DFT results

Crystal  Space group  System  Functional  Calculated VBM–CBM gap [eV]
NaRe2O7  I4/mmm  -  r2SCAN  0.00
triclinic La6NiI10  P-1  -  HSE06  0.34
hexagonal RaVO3  P6_3/mmc  -  r²SCAN+U  0.86
orthorhombic AcAsTe  Pnma  -  HSE06  0.49
orthorhombic Na2NiP2  Cmcm  -  HSE06  1.02
tetragonal YFeCoGe2  I-4m2  -  r2SCAN  0.00
tetragonal MnCuAs  -  -  HSE06  0.00
monoclinic Na2CuV2F14  C2  -  HSE06+D3  3.24
monoclinic Mg2BN2Br  C2/c  -  HSE06  4.61
MnCoPtAl  F-43m  -  r2SCAN  0.00
Li7N2Cl  R-3m  start: r²SCAN  GW (G0W0@r²SCAN)  3.02
EuZnH4  P21/m  -  r2SCAN  0.25